Simulation summary

1. MoO6W in Pm: vdW-DF heat of formation -2.17 eV/atom